TiMnO<sub>4</sub> (P2<sub>1</sub>/c, no. 14), absolute temperature 300 K | r2SCAN+U | median phonon MFP for thermal transport: 32 nm | median phonon group velocity (heat-carrying modes): 4.6 km/s | median heat-carrier lifetime: 5.8 ps
Tb2S3 (Pnma), at 600 K | r²SCAN | median phonon MFP for thermal transport: 10 nm | median phonon group velocity (heat-carrying modes): 2.3 km/s | median heat-carrier lifetime: 3.8 ps
SrMn<sub>3</sub>P<sub>4</sub>O<sub>14</sub> (P2<sub>1</sub>/c, no. 14), absolute temperature 300 K | r2SCAN+U | median phonon MFP for thermal transport: 23 nm | median phonon group velocity (heat-carrying modes): 3.0 km/s | median heat-carrier lifetime: 6.3 ps
Cu2NiMn3O8 (R-3m), at 600 K | r2SCAN+U | median phonon MFP for thermal transport: 11 nm | median phonon group velocity (heat-carrying modes): 3.0 km/s | median heat-carrier lifetime: 2.7 ps
AgCO<sub>3</sub> (C2/c, no. 15), absolute temperature 300 K | r²SCAN | median phonon MFP for thermal transport: 15 nm | median phonon group velocity (heat-carrying modes): 2.6 km/s | median heat-carrier lifetime: 4.8 ps
matlockite-type BaHBr, absolute temperature 300 K | r2SCAN+rVV10 | median phonon MFP for thermal transport: 16 nm | median phonon group velocity (heat-carrying modes): 1.6 km/s | median heat-carrier lifetime: 11 ps
Sc<sub>2</sub>Te<sub>3</sub> (P-31c, no. 163), absolute temperature 600 K | r2SCAN+rVV10 | median phonon MFP for thermal transport: 26 nm | median phonon group velocity (heat-carrying modes): 2.0 km/s | median heat-carrier lifetime: 12 ps
VRh<sub>3</sub>S<sub>4</sub> (P-43m, no. 215), absolute temperature 300 K | r²SCAN | median phonon MFP for thermal transport: 23 nm | median phonon group velocity (heat-carrying modes): 2.7 km/s | median heat-carrier lifetime: 8.2 ps